| formula | space group | system | functional | remark | result |
|---|---|---|---|---|---|
| In₂Pt₂Sr | P2₁/m | lanthanum-for-strontium substitution, 25% La-doped | GGA-PBEsol | - | mean density of states in a window of roughly ±0.4 eV centred on EF 0.488 states/eV per atom |
| wolframite-type VInO₄ | - | nickel-for-vanadium substitution, 1 of 4 replaced | TASK | - | M_tot per cell 1 Bohr magnetons; maximum atom-resolved spin moment 0.333 Bohr magnetons |
| FeRu3CoNi2 | Amm2 | - | r²SCAN | doubtful | mean interatomic distance between ruthenium and its 8 nearest neighbouring atoms 2.577 Å |
| HgSnS | P21/m | (010) surface, 9.9 Å film | GGA-PBEsol | - | E_surf 0.32 J/m^2 |